Computed values

formula  space group  method  remark  result  measured
BiRuO₄  Pc  DFT (r2SCAN)  -  hole eff. mass (4° from [101]) 0.59 m_0; hole effective mass along the b axis 2.5 m_0; hole eff. mass (2° from [101̄]) 3.3 m_0  -
TaMnRu2  P4/mmm  DFT (r2SCAN)  -  5d-projected local density of states at the Fermi level per eV per tantalum atom 0.31; 3d-projected local density of states at the Fermi level per eV per manganese atom 0.24; 4d-projected local density of states at the Fermi level per eV per ruthenium atom 0.41  -
Ca3Ni4Ge4  I-43m  DFT (r2SCAN)  -  interband ε_2 at 3 eV 11; interband ε_2 at 5 eV 8.0  -
Ni₄Pd₅Cu  P4/mmm  DFT (r2SCAN)  -  interband ε_2 at 3 eV 10; interband ε_2 at 5 eV 4.9  -
Tl₂Se₂O₅  P1  r²SCAN + spin-orbit coupling  -  magnitude of the valence-band spin splitting 21 meV; conduction-band spin splitting 100 meV  -
Ca₂Pd₆Sb₃  P6̄2m  DFT (r2SCAN)  -  d_NN(Pd–Sb) 2.59 Å; d_NN(Ca–Pd) 3.16 Å  -
Ca5AuZn4  P4/mmm  DFT (r2SCAN)  -  electron occupation of the 5d subshell per gold atom 9.9; occupied Au 5d band centre relative to E_F -4.71 eV; electron occupation of the 3d subshell per zinc atom 10; occupied Zn 3d band centre relative to E_F -7.16 eV  -
CeSn₂S₄  Cmcm  DFT (r2SCAN)  -  d_NN(Sn–S) 2.75 Å; d_NN(Ce–S) 2.80 Å  -
Cu₉SbAs₂S₁₂  I4̄2m  DFT (r2SCAN)  -  ratio of bulk to shear moduli (K/G) 2.38; v_l 5.22 km s⁻¹; v_t 2.71 km s⁻¹; average sound velocity 3.03 km s⁻¹; Debye temperature θ_D 341 K; κ_L,min 0.84 W/mK  -
Li3Pb2Cl7  Cmc21  r²SCAN+rVV10  -  calculated VBM–CBM gap 3.97 eV  -
C₈H₈O₃  P1̄  r²SCAN+rVV10  -  enthalpy of formation -0.39 eV/atom  -
RbPrNb₂O₇  Imma  DFT (r2SCAN)  4f levels left out  energy above hull (E_hull) 25 meV atom⁻¹; theoretical density 5.22 g/cm³  -
ZrRuZn11  C2/m  DFT (r2SCAN)  -  unscreened free-electron (Drude) plasma energy 3.81 eV; minimum principal-axis bare plasma energy ħω_p,min 3.44 eV; energy of the lowest-lying plasmon 13.71 eV; −ε_1/ε_2 at 633 nm 0.08; solar absorptivity of the opaque material 39 %; T_vis of a 10 nm film 22 %  -
Ca₃Au₄Zn₂  C2/m  DFT (r2SCAN)  -  volume per atom 21.9 A^3/atom  -
Pb₂PaBr₈  C2/m  r²SCAN+rVV10  -  total magnetic moment per atom 0.09 μ_B/atom  -
Zn₂NpO₂(PO₄)₂  C2/m  r²SCAN+U  -  saturation magnetisation μ_0M_s 0.061 T  -
TiC₂N₆H₁₂F₆  C2/m  r²SCAN+rVV10  -  mean Bader effective charge Q_B of Ti 2.54 e; mean Bader effective charge Q_B of C 1.86 e; mean Bader effective charge Q_B of N -1.33 e; mean Bader effective charge Q_B of H 0.50 e; mean Bader effective charge Q_B of F -0.72 e  -
V₃Ru₂Pt₃  Immm  DFT (r2SCAN)  -  electronic density of states at the Fermi level N(E_F) 0.80 per eV per atom  -
Ta₃Cr₃C  Fd3̄m  DFT (r2SCAN)  -  reflectivity (450 nm) 58 %; reflectivity (550 nm) 60 %; reflectivity (633 nm) 61 %; reflectivity (650 nm) 60 %  -
CdTe  P42/mnm  r²SCAN+rVV10  -  effective mass of electrons 0.11 m_0  CdTe (zincblende, F-43m): electron mass 0.096 m_e (298 K)
KHgSbS₃  C2/c  r²SCAN+rVV10  -  hole eff. mass (9° from a) 0.99 m_0; hole mass 9° off the ab-plane normal 1.4 m_0; hole effective mass along the b axis 3.1 m_0  -
PaRu₃  Pm3̄m  DFT (r2SCAN)  -  interband ε_2 at 3 eV 14; interband ε_2 at 5 eV 14  -
C₉H₉Cl₂NO  P1̄  r²SCAN+rVV10  -  effective mass of electrons at an angle of 5° to [111̄] 2.6 m_0; effective mass of electrons at an angle of 12° to [011] 5.1 m_0; effective electron mass at 22° to the a direction 7.5 m_0  -
Ba₂Rh₃IrSn₄  P4̄m2  DFT (r2SCAN)  -  average Bader volume per Ba atom 25.0 Å3; average Bader volume per Rh atom 23.4 Å3; average Bader volume per Ir atom 25.3 Å3; average Bader volume per Sn atom 21.9 Å3  -
C₁₂H₁₀CoKN₁₀  C2/c  r²SCAN+rVV10 shifted to the HSE06 gap  -  direct absorption onset at α = 1 μm⁻¹ 5.99 eV; calculated energy difference ΔE (absorption onset minus band gap) 0.13 eV; direct absorption onset at α = 10 μm⁻¹ 6.51 eV; coefficient of direct absorption for 589 nm light 0.00 per μm; photovoltaic efficiency limit of a 0.5 μm film from direct optical transitions 0.0 %  -
MgTiCu₄  P4/mmm  DFT (r2SCAN)  -  average Bader volume per Mg atom 5.7 Å3; average Bader volume per Ti atom 10.3 Å3; average Bader volume per Cu atom 16.3 Å3  -
In₂ZrCl₅F  I4mm  r²SCAN+rVV10  -  m_h* (ab plane) 1.1 m_0; c-axis hole mass m_h,c 0.40 m_0  -
ScNbCr₄  F4̄3m  DFT (r2SCAN)  -  elastic stiffness constant C11 128 GPa; elastic stiffness constant C12 21.3 GPa; elastic stiffness constant C44 66.4 GPa  -
C24H18Cl2N4O2  P-1  r²SCAN+rVV10  -  effective mass of electrons 2.20 m_0  -
CaRh₄In₈  I4/mmm  DFT (r2SCAN)  -  electronic density of states at the Fermi level N(E_F) 0.48 per eV per atom  -
WMo₃Se₂S₆  P6̄m2  r²SCAN+rVV10  -  enthalpy of formation -0.90 eV/atom  -
Y₅PtZn₄  P4/mmm  DFT (r2SCAN)  -  real part of the dielectric function at 633 nm -0.44; imaginary dielectric function ε_2(633 nm) 15  -